Calculated properties

With DFT-r2SCAN, we obtain for a (112̄0)-oriented surface of As4 Ga4 S1 Zn1 (No. 160) (6.0 Å film) a theoretical band gap of 0.71 eV.
With DFT-PBEsol, we obtain for a (001)-oriented surface of Ni4 Pd1 S8 (No. 216) (4.7 Å film) (remark: doubtful: the gap is so narrow that the bands may be crossed or inverted) a theoretical band gap of 0.13 eV.
With PBEsol+D3(BJ), we obtain for a (112̄0)-oriented surface of Cd2 Hg1 S3 (No. 156) (4.1 Å film) a theoretical band gap of 2.02 eV.
Calculations on the (10-10) surface of Mg3Ag2Ga4Al2 (P-3m1) (7.6 Å film) with DFT (LDA) yield a theoretical band gap of 0.00 eV.
Calculations on ordered ZnSe₀.₆Te₀.₄ (No. 160) with vdW-DF yield a theoretical band gap of 0.64 eV.
Calculations on Rh3 Sn1 (No. 221) with rev-vdW-DF2 yield a theoretical band gap of 0.00 eV.
With DFT-HSE06, we obtain for the (010) surface of CsPdTe (C2/m) (6.9 Å film) a theoretical band gap of 0.95 eV.
Calculations on Hf1 Ni1 Si3 Ti1 (No. 38) with DFT-HSE06 yield a theoretical band gap of 0.00 eV.
With WC, we obtain for Ga1 Mg4 Sn5 (No. 123) a theoretical band gap of 0.00 eV.
With DFT-HSE06, we obtain for a (001)-oriented surface of Ge4 Ni3 Pd4 Ti1 (No. 111) (12.8 Å film) a theoretical band gap of 0.00 eV.
With DFT-HSE06, we obtain for a (110)-cut slab of Ca1 Ga1 Sc1 Zn1 (about 7 Å thick, with Mg for the outermost Ca) a theoretical band gap of 0.00 eV.
Calculations on a (110)-oriented surface of Mo2 Ta3 (No. 139) (4.5 Å film) with DFT-PBEsol yield a theoretical band gap of 0.00 eV.
Calculations on Ge2SeTe (Pmc21) with rev-vdW-DF2 yield a theoretical band gap of 0.35 eV.
With DFT-HSE06, we obtain for the (100) surface of Ti5In2Sb (I4/mmm) (10.4 Å film) a theoretical band gap of 0.00 eV.
With DFT-PBEsol, we obtain for a (100)-oriented surface of Ge1 Hf4 Ni1 (No. 97) (12.9 Å film) a theoretical band gap of 0.00 eV.
Calculations on a (010)-oriented surface of In5 Pd6 Zn1 (No. 12) (6.8 Å film) with DFT-HSE06 yield a theoretical band gap of 0.00 eV.
Calculations on the (100) surface of AgCuIn2S4 (I-42m) (11.3 Å film) with DFT-PBEsol yield a theoretical band gap of 0.47 eV.
Calculations on Br2 K2 O1 Rb2 (No. 139) with DFT-r2SCAN yield a theoretical band gap of 1.33 eV.
Calculations on Al1 In2 Sb3 (No. 8) with HSE12s+SOC yield a theoretical band gap of 0.00 eV.
With DFT-HSE06, we obtain for a (101̄0)-oriented surface of As1 Ga6 P5 (No. 157) (17.4 Å film) a theoretical band gap of 2.00 eV.
With DFT-PBEsol, we obtain for a (112̄0)-oriented surface of Co1 Cu4 Ni3 (No. 160) (6.2 Å film) a theoretical band gap of 0.00 eV.
Calculations on a nanosheet of ordered ZrS₁.₅Se₀.₅ (No. 12) (1 layer) with HSE06+D3 yield a theoretical band gap of 1.67 eV.
Calculations on Al1 Ir3 Y2 (No. 166) with DFT (LDA) yield a theoretical band gap of 0.00 eV.
With r²SCAN+SOC, we obtain for a (001)-oriented surface of Nb8 Ta3 (No. 12) (6.2 Å film) a theoretical band gap of 0.00 eV.
Calculations on a (100)-oriented surface of As1 F5 O1 Rb2 (No. 107) (5.9 Å film) with DFT-HSE06 yield a theoretical band gap of 5.58 eV.
Calculations on a (001)-oriented surface of Pb3 S2 Se1 (No. 71) (12.7 Å film) with HISS yield a theoretical band gap of 1.82 eV.
Calculations on a (100)-oriented surface of perovskite GdNiO₃ (No. 62) (8.2 Å film) with DFT-HSE06 (remark: doubtful: the result may owe much to the strain of another method's geometry) yield a theoretical band gap of 0.55 eV.
With optB86b-vdW, we obtain for SrInP (P4/nmm) a theoretical band gap of 0.00 eV.
Calculations on Br4 H4 O3 S1 Zr4 (No. 160) with rMS-RPBEl yield a theoretical band gap of 3.10 eV.
Calculations on a (100)-cut slab of Bi1 Hf1 Mg1 (about 11 Å thick ({110} on the underlying tetragonal axes)) with DFT-HSE06 yield a theoretical band gap of 0.00 eV.
Calculations on the (11-20) surface of ZrCuGa (P-6m2) (4.1 Å film) with DFT-r2SCAN yield a theoretical band gap of 0.00 eV.
With MS2, we obtain for HfCo4Ga3 (P4/mmm) a theoretical band gap of 0.00 eV.